Computed values

Compound  Case  Theory  Remark  Enthalpy at 298 K relative to the separated reactants [kJ/mol]
reactant complex for gas-phase oxidative addition of Si₂H₆ to W(CO)₅ to give W(SiH₃)₂(CO)₅  spin multiplicity 1  PW6B95-D3(BJ)//ωB97X-D3(BJ)  not checked against measurements  -97.5
the reactant complex of the gas-phase protolysis MoOCl3 + CH3OH → MoO(CH3O)Cl2 + HCl  doublet  PBE0-D3(BJ)//ωB97X-D3(BJ)  not checked against measurements  -94.8
encounter complex for gas-phase conversion of AlF₃ and Zn(C₂H₅)₂ into Al(C₂H₅)F₂ and Zn(C₂H₅)F by ligand exchange  spin multiplicity 1  PBE0-D3(BJ)//ωB97X-D3(BJ)  not checked against measurements  -53.6
reactant complex of the gas-phase reaction HfCpCl3 + SiF(OH)(OSiH3)2 → Hf(OSiF(OSiH3)2)Cl3 + CpH  singlet; second reactant: a molecular model of a silanol beside a fluoride; surface modeled: silica  PBE0-D3(BJ)//ωB97X-D3(BJ)  not checked against measurements  -53.3
intermediate of the gas-phase reaction Hf(N(CH3)2)3Cp + SiH(NH2)3 → HfH(N(CH3)2)2Cp + Si(NH2)3(N(CH3)2)  singlet, with both the old and the new bonds; second reactant: a molecular model of a hydride on nitride; surface modeled: silicon nitride  ωB97M-V//ωB97X-D3(BJ)  not checked against measurements  -30.0
encounter complex for gas-phase conversion of IrF₆ and AlH(CH₃)₂ into IrHF₅ and Al(CH₃)₂F by ligand exchange  quartet state  r2SCAN-D4//ωB97X-D3(BJ)  not checked against measurements; strong spin-orbit coupling is left out  -195.1
reactant complex of the gas-phase ligand exchange MoH2Cp2 + AlI3 → MoHCp2I + AlHI2  spin multiplicity 1  PBE0-D3(BJ)//ωB97X-D3(BJ)  not checked against measurements  -143.8
reactant complex of the gas-phase reaction Zr(N(CH3)2)4 + cyclo[OSiH2OSiH2] → Zr(OSiH2OSiH2N(CH3)2)(N(CH3)2)3  singlet; second reactant: a molecular model of a siloxane ring of two Si; surface modeled: silica  PBE0-D3(BJ)//ωB97X-D3(BJ)  not checked against measurements  -79.0
complex between the products RhCl(CO)₂ and CH₃CHCH₂ of the gas-phase Rh(CH₂CHCH₂)(CO)₂ + HCl protolysis  spin multiplicity 1  r2SCAN-D4//ωB97X-D3(BJ)  not checked against measurements  -92.0
intermediate of the gas-phase silylation RuCp2 + SiH4 → Ru(SiH3)Cp + CpH  singlet, with only the breaking Ru–C and forming Ru–Si bonds present among the reacting bonds  PW6B95-D3(BJ)//ωB97X-D3(BJ)  not checked against measurements  115.9
intermediate of the gas-phase reaction Al(CH3CH(CH3)O)(CH3)2 + SiH(OSiH3)3 → Al(Si(OSiH3)3)(CH3)2 + CH3CH(CH3)OH  singlet, whose only reacting bonds are the old Al-O and the new H-O; second reactant: a molecular model of a hydride; surface modeled: silica  PW6B95-D3(BJ)//ωB97X-D3(BJ)  not checked against measurements  70.8
gas-phase adduct of In(CH₃)₃ with HCOOH preceding protonolysis to In(HCOO)(CH₃)₂ and CH₄  spin multiplicity 1  PBE0-D3(BJ)//ωB97X-D3(BJ)  not checked against measurements  -46.8
reactant complex of the gas-phase ligand exchange MoCp(CO)2(NO) + AlH3 → MoH(CO)2(NO) + AlH2Cp  spin multiplicity 1  PBE0-D3(BJ)//ωB97X-D3(BJ)  not checked against measurements  -56.5
the reactant complex of the gas-phase reaction Mo(MeCp)(CO)(NO) + cyclo[NHSiH2NHSiH2] → MoH(cyclo[NSiH2NHSiH2])(MeCp)(CO)(NO)  singlet; second reactant: a molecular model of a silazane ring of two Si; surface modeled: silicon nitride  ωB97M-V//ωB97X-D3(BJ)  not checked against measurements; a structure keeps a stray imaginary mode  -162.0
the reactant complex of the gas-phase ligand exchange Pt(CH3)3Cp + AlH3 → PtH(CH3)2Cp + AlH2(CH3)  singlet  r2SCAN-D4//ωB97X-D3(BJ)  not checked against measurements  -91.5
intermediate in the gas-phase oxidative addition of H₂ to PtCl₂(CO) to give PtH₂Cl₂(CO)  singlet state, after bond formation but before bond cleavage  ωB97M-V//ωB97X-D3(BJ)  not checked against measurements  -67.1
an intermediate of the gas-phase insertion TiBr4 + SiF2 → Ti(SiBrF2)Br3  singlet, with both the old and the new bonds  PW6B95-D3(BJ)//ωB97X-D3(BJ)  not checked against measurements  -41.6
encounter complex for gas-phase conversion of IrF₆ and BCl₃ into IrClF₅ and BCl₂F by ligand exchange  quartet state  r2SCAN-D4//ωB97X-D3(BJ)  not checked against measurements; strong spin-orbit coupling is left out  61.4
intermediate species in the vapor-phase ligand exchange of CuCl with AlH(CH₃)₂ producing CuH and Al(CH₃)₂Cl  singlet state, after bond formation but before bond cleavage  PBE0-D3(BJ)//ωB97X-D3(BJ)  not checked against measurements  -188.6
reactant complex of the gas-phase reaction Hf(CH3)2Cp2 + Si(O)(OSiH3)2 → Hf(OSi(OSiH3)2(cyclo[CHCHCHCHCH]))(CH3)2Cp  singlet; second reactant: a molecular model of a silanone, which is an Si=O; surface modeled: silica  PBE0-D3(BJ)//ωB97X-D3(BJ)  not checked against measurements  -49.6
gas-phase WBr₅ + SiH₃ abstraction product complex before separation into WBr₄ and SiH₃Br  triplet state  PBE0-D3(BJ)//ωB97X-D3(BJ)  not checked against measurements; strong spin-orbit coupling is left out  -218.4
intermediate species in the vapor-phase ligand exchange of TiF₄ with Al(CH₃)₂Cl producing TiClF₃ and Al(CH₃)₂F  singlet state, after bond formation but before bond cleavage  PW6B95-D3(BJ)//ωB97X-D3(BJ)  not checked against measurements  -87.9
encounter complex for gas-phase conversion of NbF₅ and AlH(CH₃)₂ into NbHF₄ and Al(CH₃)₂F by ligand exchange  spin multiplicity 1  ωB97M-V//ωB97X-D3(BJ)  not checked against measurements  -97.6
reactant complex of the gas-phase protolysis Ir(acac)(CO)2 + HCOOH → Ir(HCOO)(CO)2 + Hacac  singlet; Hacac: acetylacetone (enol), acac: acetylacetonate  PBE0-D3(BJ)//ωB97X-D3(BJ)  not checked against measurements  -29.9
reactant complex of the gas-phase reaction Ru(C6H6)(chd) + Si(O)(OSiH3)3 → Ru(cyclo[CH2CHCHCHCHCH])(C6H6) + Si(OH)(OSiH3)3  doublet; second reactant: a molecular model of a non-bridging oxygen, which is an Si-O radical; surface modeled: silica; chd: 1,3-cyclohexadiene  PBE0-D3(BJ)//ωB97X-D3(BJ)  not checked against measurements  -199.1
an intermediate of the gas-phase ligand exchange Ni(CH2CHCH2)2 + AlH3 → NiH(CH2CHCH2) + AlH2(CH2CHCH2)  singlet, with both the old and the new bonds  PW6B95-D3(BJ)//ωB97X-D3(BJ)  not checked against measurements  -99.8
product complex of the gas-phase ligand exchange TaF5 + Al(N(CH3)2)3 → Ta(N(CH3)2)F4 + Al(N(CH3)2)2F  spin multiplicity 1  PBE0-D3(BJ)//ωB97X-D3(BJ)  not checked against measurements  -239.9
reactant-side complex in the gas-phase protolytic ligand exchange NbCl₅ + (CH₃)₃CNH₂ → Nb((CH₃)₃CNH)Cl₄ + HCl  spin multiplicity 1  PW6B95-D3(BJ)//ωB97X-D3(BJ)  not checked against measurements  -115.3
reactant-side complex (gas-phase insertion, Al(CH₃)₂Cl + SiF₂ → Al(SiClF₂)(CH₃)₂)  spin multiplicity 1  r2SCAN-D4//ωB97X-D3(BJ)  not checked against measurements  -85.0
encounter complex for gas-phase conversion of ZnCl₂ and Al(C₂H₅)₃ into Zn(C₂H₅)Cl and Al(C₂H₅)₂Cl by ligand exchange  spin multiplicity 1  ωB97M-V//ωB97X-D3(BJ)  not checked against measurements  -64.3
reactant complex of the gas-phase reaction Ru(C2H5)Cp(CO) + Si(OH)3(Si(OH)3) → Ru(Si(OH)3)2(C2H5)Cp(CO)  singlet; second reactant: a molecular model of an oxygen vacancy, which is an Si-Si bond; surface modeled: silica  r2SCAN-D4//ωB97X-D3(BJ)  not checked against measurements  -46.5
product complex in the In(SiH₃)F₂ + SiH₃F silylation channel of the gas-phase InF₃ + Si₂H₆ reaction  spin multiplicity 1  PW6B95-D3(BJ)//ωB97X-D3(BJ)  not checked against measurements  -193.4